Benchmark for SnCl2·2H2O (P21/c)

Formation energy: calculated: r2SCAN+rVV10 -1.137 eV/atom | experiment: -945.2 kJ/mol for SnCl2(H2O)2, or -1.088 eV/atom (formation enthalpy, 298 K); -945.4 kJ/mol for SnCl2(H2O)2, or -1.089 eV/atom (formation enthalpy, 298.15 K); -921.3 kJ/mol for SnCl2(H2O)2, or -1.061 eV/atom (formation enthalpy, 298 K)
Density: calculated: r2SCAN+rVV10 2.92 g/cm³ | experiment: 2.71 g/cm³; 2.7 g/cm³ (monoclinic); 2.634 g/cm³ (297.15 K, specific gravity)